Simulation summary

1. ordered Na₀.₅Li₀.₅Cl₀.₅I₀.₅ in Cc, #9: DFT (PBEsol) mean electronic relative permittivity 2.775, long-wavelength refractive index (mean over directions) 1.666